DFT results

- BaSr5Zr6O18 (P-6m2, hexagonal): rigid-ion Morse (force field) (remark: doubtful: the cell and its end members may not have kept one structure) energy of mixing from BaZrO3 and SrZrO3 in the P63/mmc structure 0.512 meV/atom